First-principles data

With PET-MAD-S 1.6 (machine-learned potential), we obtain for the neutral Pd(Ag) defect in AgAuPd6 in P4/mmm (32-site supercell, all Δμ = 0 relative to the elemental phases) an E_f of 0.07 eV. With LDA, we obtain for a neutral Mn vacancy in Mn2GeI6 in P-31m (27-atom cell, from the pure elements) (remark: not the ground state) an E_f of 1.32 eV. Calculations on the neutral V(Y) defect (next to 3 Ge, 2 Se and 1 Te) in Y6Ge3Se2Te in C2/m (36-site supercell, all Δμ = 0 relative to the elemental phases) with r2SCAN+D3(BJ)-ATM (remark: doubtful: it includes the strain energy of another functional's geometry) yield an E_f of 5.20 eV. Calculations on the neutral Ta(Hf) defect (site 2 of 2) in TaHf3Se8 in P-3m1 (36-site supercell, all Δμ = 0 relative to the elemental phases) with PET-OMAD-S (machine-learned potential) (remark: doubtful: it includes the strain energy of another functional's geometry) yield an E_f of 1.82 eV. Calculations on the neutral Ge(Cu) defect (4-fold site) in PtCu3La2Ge4 in P-4m2 (30-site supercell, all Δμ = 0 relative to the elemental phases) with HSE06 (remark: doubtful: it includes the strain energy of another functional's geometry) yield an E_f of 0.27 eV. Calculations on the neutral V(As) defect (site 1 of 2) in Al3P2As in Pm (48-site supercell, all Δμ = 0 relative to the elemental phases) with MACE-MPA-0 (machine-learned potential) yield an E_f of 3.25 eV. Calculations on the neutral B(i) defect in AuPt3Ca2Ge4 in P-4m2 (30-site supercell, all Δμ = 0 relative to the elemental phases) with LDA (remark: doubtful: it includes the strain energy of another functional's geometry) yield an E_f of 1.79 eV. Calculations on the neutral V(P) defect (4-fold site) in Pt2Ir2La2P3 in I-4m2 (36-site supercell, all Δμ = 0 relative to the elemental phases) with r²SCAN yield an E_f of 3.89 eV. With HSE06, we obtain for a neutral Cu interstitial in SrCu12 in C2/m (26-atom cell, Cu-rich) (remark: doubtful: it includes the strain energy of another functional's geometry) an E_f of 2.02 eV. With HSE06, we obtain for a neutral Ta vacancy in Ba2TaO4 in I4/mmm (35-atom cell, from the pure elements) (remark: doubtful: it includes the strain energy of another functional's geometry) an E_f of -1.65 eV. With r2SCAN+D3(BJ)-ATM, we obtain for the neutral V(Na) defect (site 2 of 2) in AgScNa2F6 in R3 (30-site supercell, all Δμ = 0 relative to the elemental phases) (remark: doubtful: it includes the strain energy of another functional's geometry) an E_f of 4.96 eV. With r²SCAN, we obtain for the neutral Ga(Al) defect (site 1 of 3) in AlGaO3 in Cm (30-site supercell, all Δμ = 0 relative to the elemental phases) an E_f of 3.30 eV. With LDA, we obtain for the neutral V(Sc) defect in Ni4ScMg3 in P4/mmm (32-site supercell, all Δμ = 0 relative to the elemental phases) (remark: doubtful: it includes the strain energy of another functional's geometry) an E_f of 4.09 eV. With BEEF-vdW, we obtain for the neutral Mg(Zn) defect (site 2 of 5) in ordered Mg0.25Cd0.125Zn0.625O in R3m (48-site supercell, all Δμ = 0 relative to the elemental phases) (remark: doubtful: it includes the strain energy of another functional's geometry) an E_f of -2.50 eV. Calculations on a neutral Ge vacancy in SrCuGe in P63/mmc (24-atom cell, from the pure elements) with HSE06 (remark: doubtful: it includes the strain energy of another functional's geometry) yield an E_f of 1.38 eV. With r²SCAN, we obtain for the neutral Sc(i) defect in ZnPt2Sc in P6_3/mmc (32-site supercell, all Δμ = 0 relative to the elemental phases) an E_f of -1.23 eV. Calculations on the neutral Y(Sc) defect (site 1 of 2) in Sc4Y3N7 in R-3m (42-site supercell, all Δμ = 0 relative to the elemental phases) with r2SCAN+D3(BJ) yield an E_f of 0.58 eV. With PET-OMAD-S (machine-learned potential), we obtain for the neutral N(i) defect in Al6Ga2Ru in P31m (27-site supercell, all Δμ = 0 relative to the elemental phases) an E_f of -0.83 eV. Calculations on a neutral Li interstitial in In6As5Sb in P-1 (24-atom cell, from the pure elements) with HSE06 (remark: doubtful: it includes the strain energy of another functional's geometry) yield an E_f of -0.74 eV. With HSE06, we obtain for the neutral Al(Mg) defect in AlCuPdY3Mg3 in P3 (27-site supercell, all Δμ = 0 relative to the elemental phases) (remark: doubtful: it includes the strain energy of another functional's geometry) an E_f of -0.74 eV. With r2SCAN+rVV10, we obtain for a neutral Hf vacancy (site 4 of 4) in Hf4S5Te3 in Pm (24-atom cell, from the pure elements) (remark: doubtful: it includes the strain energy of another functional's geometry) an E_f of 5.26 eV. Calculations on the neutral v(In) defect in InVSc2N in P4/mmm (30-site supercell, all Δμ = 0 relative to the elemental phases) with LDA (remark: doubtful: it includes the strain energy of another functional's geometry) yield an E_f of 3.66 eV. With r²SCAN, we obtain for a neutral H interstitial in In3Al4As7 in Cm (42-atom cell, from the pure elements) an E_f of 1.69 eV. Calculations on the neutral V(Ba) defect in BiYbBa2O6 in R-3 (30-site supercell, all Δμ = 0 relative to the elemental phases) with MACE-MPA-0 (machine-learned potential) yield an E_f of 8.76 eV.